First-principles data

PBEsol run on ScInGaN3 (Cm), -0.8% biaxial strain in the (100) plane finished: longest distance from Ga to its first shell of neighbours = 2.017 Å, strain normal to the (100) plane = 0.762 %
MACE-MPA-0 (machine-learned potential) run on TaLuO4 (I-4m2, no. 119) finished: shear modulus (Hill average) = 48.63 GPa, Young's modulus (Hill average) = 133.2 GPa, elastic constant C11 = 327.0 GPa, elastic constant C12 = 96.85 GPa, elastic constant C13 = 124.4 GPa, elastic constant C33 = 207.2 GPa
MACE-MPA-0+D3(BJ) (machine-learned potential) run on CuSe2NbO7 (Cmcm, no. 63) finished: formation energy = -1.39 eV/atom
r²SCAN+rVV10 run on MgCaCl4 (C2/m, no. 12), C2/m order with 67% unlike pairs finished: energy relative to the P-3m1 order = -15.24 meV/atom
r2SCAN run on MoSnLi2O6 (R3, no. 146) (remark: doubtful: it includes the strain energy of another functional's geometry) finished: formation energy = -2.03 eV/atom
PBEsol run on tetragonal Ruddlesden-Popper Hf2Sr3O7, -2% uniaxial strain along [110] finished: lattice constant a = 4.063 Å, lattice constant c = 20.85 Å, density = 7.065 g/cm³, mean distance to the nearest neighbour = 2.168 Å, shortest distance from Hf to its first shell of neighbours = 2.032 Å, longest distance from Hf to its first shell of neighbours = 2.075 Å
PBE run on Ni2YP2C (I4/mmm, no. 139) finished: density = 5.744 g/cm³, mean distance to the nearest neighbour = 2.038 Å, lattice constant a = 3.709 Å, lattice constant c = 11.78 Å, mean distance from the P site to its first shell of neighbours = 1.721 Å
PBEsol run on ZnCdMgO3 (P-3m1, no. 164), P-3m1 order with 33% unlike pairs finished: mean electron effective mass = 0.20 m_e
PBE run on SnMgN2 (R3m, no. 160) finished: lattice constant a = 3.439 Å, lattice constant c = 16.97 Å, density = 4.902 g/cm³, mean distance to the nearest neighbour = 2.066 Å, shortest distance from Sn to its first shell of neighbours = 2.010 Å, longest distance from Sn to its first shell of neighbours = 2.161 Å
PBE run on Ta3Nb3Ga2 (Pmm2) finished: density of states within about 0.2 eV of the Fermi level = 1.313 states/eV per atom
Tersoff (force field) run on wurtzite BeO (P63mc, no. 186), +1% biaxial strain in the (0001) plane finished: energy relative to the unstrained cell = 2.476 meV/atom, mean in-plane stress, positive in tension = 5.258 GPa
LDA run on CaTlBr3 (Pm-3m, no. 221) finished: mean electron effective mass = 0.46 m_e
PBE run on FeBr2 (P-3m1, no. 164), on the lattice of FeCl2 finished: net magnetic moment = 1.33 μB/atom
r2SCAN run on YSc2InN4 (R-3m) finished: shear modulus (Hill average) = 123.4 GPa, Young's modulus (Hill average) = 305.1 GPa, elastic constant C11 = 377.4 GPa, elastic constant C12 = 109.0 GPa, elastic constant C13 = 94.30 GPa
r²SCAN+SOC run on GaP (I4mm, no. 107), at 1.5 GPa finished: density of states at the Fermi level = 0.365 states/eV per atom, mean Fermi velocity = 8.257 10⁵ m/s
PBEsol+D3 run on ZnMgSiO4 (I212121, no. 24), +4.5% shear strain between [010] and [100] finished: mean electron effective mass = 0.36 m_e